Calculated properties

formula, system, theory, remark, mixing energy relative to isostructural PbI₂ and PbBr₂ sheets [meV atom⁻¹]
PbIBr (lead bromide iodide), 2D sheet, HSE06, doubtful: it includes the strain energy of another functional's geometry, 3.109